Hf2TiCrN4 (space group P2/m), +1.5% biaxial strain in the (100) plane by GGA-PBE => longest Hf bond length in the first coordination shell 2.234 Å, ε⊥ (normal to the (100) plane) -1.050 %
HfZrTi2O8 (hafnium zirconium titanium oxide) (space group Imm2, No. 44), +1.6% biaxial strain in the (001) plane by GGA-PBEsol => longest Hf bond length in the first coordination shell 2.088 Å, ε⊥ (normal to the (001) plane) -0.907 %
ferroelectric orthorhombic hafnium oxide, -2.4% biaxial strain in the (001) plane by GGA-PBE => longest Hf bond length in the first coordination shell 2.217 Å, ε⊥ (normal to the (001) plane) 1.517 %
HfSn2SiO8 (space group Pmmm, No. 47), +1% biaxial strain in the (001) plane by r²SCAN => longest Hf bond length in the first coordination shell 2.034 Å, ε⊥ (normal to the (001) plane) -0.329 %